{"formula": "AuSO₄", "sg": "I4̄", "xc": "LDA", "remark": "doubtful: the average over energy may be far from the value at the Fermi level itself, and can even change the other way", "average DOS within approximately ±0.4 eV of the Fermi level [states/eV per atom]": 0.418}
{"formula": "Pd3As", "sg": "P1", "case": "neutral As vacancy, 32-atom cell", "xc": "r²SCAN+rVV10", "average DOS within approximately ±0.4 eV of the Fermi level [states/eV per atom]": 0.498}
{"formula": "Ti3Al", "sg": "I4/mmm", "case": "neutral Al vacancy, 36-atom cell", "xc": "PBEsol", "average DOS within approximately ±0.4 eV of the Fermi level [states/eV per atom]": 1.122}
{"formula": "CdAg₂Ca₅", "sg": "Fmmm", "case": "Hg_Ag, 1 of 8 replaced", "xc": "optB88-vdW", "average DOS within approximately ±0.4 eV of the Fermi level [states/eV per atom]": 0.752}
{"formula": "Cu₄Pd₈Y", "sg": "C2/m", "xc": "HSE06", "average DOS within approximately ±0.4 eV of the Fermi level [states/eV per atom]": 0.353}
{"formula": "MgHf4Se8", "sg": "R-3m", "case": "Zr substituting for Hf (site 1 of 2), 1 in 8", "xc": "r2SCAN", "average DOS within approximately ±0.4 eV of the Fermi level [states/eV per atom]": 0.332}
{"formula": "FeW₂B₂", "sg": "P4/mbm", "case": "Se_B, 1 of 12 replaced", "xc": "r2SCAN", "average DOS within approximately ±0.4 eV of the Fermi level [states/eV per atom]": 0.467, "spin polarisation near the Fermi level [%]": -6.36, "net spin magnetization integrated over the cell [μB]": 12.81, "maximum local spin moment [μB]": 2.135}
{"formula": "MoTiW₂Si₄", "sg": "Pmm2", "case": "In_Si (next to 4 Mo, 6 Si and 2 W), 1 of 16 replaced", "xc": "rev-vdW-DF2", "average DOS within approximately ±0.4 eV of the Fermi level [states/eV per atom]": 0.522}
{"formula": "Lu2FeS4", "sg": "Fd-3m", "case": "Al substituting for Fe, 1 in 4", "xc": "WC", "average DOS within approximately ±0.4 eV of the Fermi level [states/eV per atom]": 0.399, "spin polarisation near the Fermi level [%]": -92.12, "net spin magnetization integrated over the cell [μB]": 11.19, "maximum local spin moment [μB]": 3.197}
{"formula": "Zr₄O", "sg": "R3̄", "case": "V_O× (site 2 of 2), periodic cell with 30 atoms", "xc": "r2SCAN", "average DOS within approximately ±0.4 eV of the Fermi level [states/eV per atom]": 0.668}
{"formula": "CoIr₂V", "sg": "P4/mmm", "case": "Vac_Ir×, periodic cell with 32 atoms", "xc": "r²SCAN-L", "average DOS within approximately ±0.4 eV of the Fermi level [states/eV per atom]": 0.807}
{"formula": "ScS", "sg": "P6₃/mmc", "case": "W_Sc, 1 of 16 replaced", "xc": "PBEsol", "average DOS within approximately ±0.4 eV of the Fermi level [states/eV per atom]": 0.458}
{"formula": "Si₃C", "sg": "P6̄m2", "case": "P_C, 1 of 8 replaced", "xc": "GFN1-xTB (tight binding)", "average DOS within approximately ±0.4 eV of the Fermi level [states/eV per atom]": 0.217}
{"formula": "Y8NSe3S3", "sg": "R-3m", "xc": "HSE06", "average DOS within approximately ±0.4 eV of the Fermi level [states/eV per atom]": 0.294}
{"formula": "AlRu₂Nb", "sg": "Fm3̄m", "xc": "PBEsol", "average DOS within approximately ±0.4 eV of the Fermi level [states/eV per atom]": 0.129}
{"formula": "Zr5P2S4", "sg": "R-3m", "case": "Se substituting for P, 1 in 6", "xc": "HSE06+D3(BJ)", "average DOS within approximately ±0.4 eV of the Fermi level [states/eV per atom]": 0.281}
{"formula": "Hf4AuGeN2", "sg": "P-6m2", "xc": "PBEsol", "average DOS within approximately ±0.4 eV of the Fermi level [states/eV per atom]": 0.398}
{"formula": "Co₃Cr", "sg": "Pm3̄m", "xc": "LDA", "average DOS within approximately ±0.4 eV of the Fermi level [states/eV per atom]": 1.462, "spin polarisation near the Fermi level [%]": 14.73, "maximum local spin moment [μB]": 0.569}
{"formula": "MgPd5Ga", "sg": "P4/mmm", "xc": "HSE06", "average DOS within approximately ±0.4 eV of the Fermi level [states/eV per atom]": 0.294}
{"formula": "Y₂Mg₉Sr", "sg": "R3̄m", "xc": "PBEsol", "average DOS within approximately ±0.4 eV of the Fermi level [states/eV per atom]": 0.854}
{"formula": "Ca2Ir4ZnGa3", "sg": "P-4m2", "case": "neutral Zn-on-Ca antisite, 30-atom cell", "xc": "LDA", "average DOS within approximately ±0.4 eV of the Fermi level [states/eV per atom]": 0.433}
{"formula": "TaSiGe", "sg": "Fmm2", "xc": "PBEsol", "average DOS within approximately ±0.4 eV of the Fermi level [states/eV per atom]": 0.278, "excess enthalpy over a mechanical mixture of I4/mmm TaGe₂ and I4/mmm TaSi₂ [meV atom⁻¹]": 18.99}
{"formula": "Mn₆GeSi", "sg": "P4/mmm", "case": "Si_Mn× (next to 8 Mn and 4 Si), periodic cell with 32 atoms", "xc": "PBEsol", "average DOS within approximately ±0.4 eV of the Fermi level [states/eV per atom]": 1.057, "spin polarisation near the Fermi level [%]": 39.70, "net spin magnetization integrated over the cell [μB]": 39.27, "maximum local spin moment [μB]": 1.798}
{"formula": "Cu₈Ti", "sg": "I4/mmm", "case": "Ag_Cu (next to 10 Cu and 2 Ti), 1 of 24 replaced", "xc": "r2SCAN", "average DOS within approximately ±0.4 eV of the Fermi level [states/eV per atom]": 0.618}
{"formula": "Pt3Al", "sg": "I4/mcm", "case": "Ge substituting for Pt (site 1 of 2), 1 in 24", "xc": "r2SCAN", "average DOS within approximately ±0.4 eV of the Fermi level [states/eV per atom]": 0.444}
{"formula": "Ti₂HfScSb₂", "sg": "I4mm", "xc": "HISS", "average DOS within approximately ±0.4 eV of the Fermi level [states/eV per atom]": 0.582}
{"formula": "hexagonal Ti₅Si₃", "xc": "MGGAC", "average DOS within approximately ±0.4 eV of the Fermi level [states/eV per atom]": 0.631}
{"formula": "Bi₈Pd₃Pt", "sg": "R3̄", "case": "Ge_Bi (next to 1 Bi and 3 Pd), 1 of 16 replaced", "xc": "r²SCAN+SOC", "average DOS within approximately ±0.4 eV of the Fermi level [states/eV per atom]": 0.461}
{"formula": "Pd5Ag", "sg": "P4/mmm", "xc": "HSE06", "average DOS within approximately ±0.4 eV of the Fermi level [states/eV per atom]": 0.918}
{"formula": "Sc5BiSe4", "sg": "Immm", "xc": "PBEsol", "average DOS within approximately ±0.4 eV of the Fermi level [states/eV per atom]": 0.569}
{"formula": "TaWMo2Se8", "sg": "P-6m2", "case": "Cr substituting for Mo, 1 in 6", "xc": "PBEsol", "average DOS within approximately ±0.4 eV of the Fermi level [states/eV per atom]": 0.215}
{"formula": "Pd3Ni3Sn2", "sg": "Pmmm", "xc": "HSE06", "average DOS within approximately ±0.4 eV of the Fermi level [states/eV per atom]": 0.435}